Simulation summary

formula	symmetry	functional	modulus of elasticity in shear [GPa]	elastic modulus [GPa]
HgSbP	P3m1	r2SCAN+rVV10	16	43
Sc3GeTe2	Immm	r2SCAN+rVV10	46	114
TiGe2O6	P42/mnm	r2SCAN+rVV10	137	349
Bi₈HgGe₇Se₂₀	P3m1, No. 156	DFT (LDA)	28	71
Na₄CrO₅	I4, No. 79	r2SCAN+U	33	82
CdGaSbTe	I212121	r2SCAN+rVV10	21	55
CaAl2Si2	P-3m1	DFT-r2SCAN	47	114
SiAs4Se8	P-4	r2SCAN+rVV10	9	22
ScCu₂	I4/mmm, No. 139	DFT-r2SCAN	46	122
L11 PtAg	R-3m	DFT-r2SCAN	59	159
Rb₂NpO₄	I4/mmm, No. 139	r2SCAN+U	26	69
ordered Cu₂Cd₀.₈₇₅Zn₀.₁₂₅O₄	I4̄, No. 82	DFT-PBEsol	53	141
Pd13Sn2	P-1	r2SCAN+rVV10	51	140
Cd(VO)₂(PO₄)₂	P2₁/c, No. 14	r2SCAN+U	47	122
Ni2Mn3O8	C2/m	r2SCAN+U+rVV10	81	209
Ba₃OSe₂	C2/c, No. 15	r2SCAN+rVV10	17	44
Sc₃Ni₃Al	Cmcm, No. 63	DFT-r2SCAN	40	107
DyScSb	P4/nmm	r2SCAN+rVV10	48	120
Sc₅SiS₄	I4/m, No. 87	r2SCAN+rVV10	65	161
Mn₆Fe₇	P1̄, No. 2	DFT-r2SCAN	56	141
In₂GeTe	I4̄2d, No. 122	DFT-r2SCAN	21	54
Pt5TlSi	P4/mmm	DFT-r2SCAN	60	165
Heusler YAg₂In	-	DFT-r2SCAN	27	74
BaAu₅	P6/mmm, No. 191	DFT-r2SCAN	18	52